First-principles data

1. Pb3CdS2Se2 [No. 166]: MACE-MPA-0 (machine-learned potential) frequency of the lowest Γ-point optical mode (negative values denote imaginary frequencies) 34.49 cm-1
2. AlInO2 [I4mm]: r²SCAN+D4 frequency of the lowest Γ-point optical mode (negative values denote imaginary frequencies) 208.0 cm-1, direction-averaged optical dielectric constant 4.453, direction-averaged n(0) 2.110, double refraction (n_e − n_o) 0.112
3. RbNa2YCl6 [No. 146]: PBEsol frequency of the lowest Γ-point optical mode (negative values denote imaginary frequencies) 47.94 cm-1, direction-averaged optical dielectric constant 2.634, direction-averaged n(0) 1.623, double refraction (n_e − n_o) -0.002
4. In2AsN [No. 123]: PBEsol frequency of the lowest Γ-point optical mode (negative values denote imaginary frequencies) -176.0 cm-1
5. MnCuGa [No. 194]: HSE06 frequency of the lowest Γ-point optical mode (negative values denote imaginary frequencies) 81.23 cm-1
6. CdHgZn2Te4 [No. 8], under uniaxial strain of +2% in the [100] direction, other dimensions fixed: HSE06 frequency of the lowest Γ-point optical mode (negative values denote imaginary frequencies) 29.31 cm-1
7. BaNi3Zn2 [P6/mmm]: PBEsol frequency of the lowest Γ-point optical mode (negative values denote imaginary frequencies) 36.87 cm-1, phonon contribution to the basal-plane electrical resistivity at 300 K 34.69 micro-ohm cm, e-ph resistivity at 300 K (I ∥ c) 6.675 micro-ohm cm, e-ph coupling constant 0.251, electron mean free path λ (300 K) 9.509 nm
8. Cu2CdSiS2Te2 [No. 42]: r²SCAN frequency of the lowest Γ-point optical mode (negative values denote imaginary frequencies) 44.76 cm-1, mean phonon thermal conductivity κ_ph at a temperature of 300 K 2.532 W/(m K), κ_l,avg (300 K, no isotope scattering) 2.558 W/(m K)
9. PtLiZn [I4mm]: PET-OMat-S (machine-learned potential) frequency of the lowest Γ-point optical mode (negative values denote imaginary frequencies) 153.6 cm-1
10. GaAl2BSb4 [Pmm2]: PBEsol frequency of the lowest Γ-point optical mode (negative values denote imaginary frequencies) 48.35 cm-1
11. platinum(II) sulfide [No. 84], (001) in-plane biaxial strain of +1.5%, no out-of-plane cell relaxation: r²SCAN frequency of the lowest Γ-point optical mode (negative values denote imaginary frequencies) 77.09 cm-1
12. Ba2MgS2Br2 [No. 139]: PET-OMat-S+D3(BJ) (machine-learned potential) frequency of the lowest Γ-point optical mode (negative values denote imaginary frequencies) 53.97 cm-1
13. Ni7Cu [No. 225]: MACE-MPA-0 (machine-learned potential) frequency of the lowest Γ-point optical mode (negative values denote imaginary frequencies) 128.4 cm-1
14. ZnInAlSeTe3 [P1]: r²SCAN frequency of the lowest Γ-point optical mode (negative values denote imaginary frequencies) 60.42 cm-1
15. Bi3SbS3Te3 [No. 6], -2.4% [010] uniaxial strain: SevenNet-0+D3(BJ) (machine-learned potential) frequency of the lowest Γ-point optical mode (negative values denote imaginary frequencies) 14.60 cm-1
16. SrCdAsI [No. 166]: PET-OMat-S+D3(BJ) (machine-learned potential) frequency of the lowest Γ-point optical mode (negative values denote imaginary frequencies) 27.09 cm-1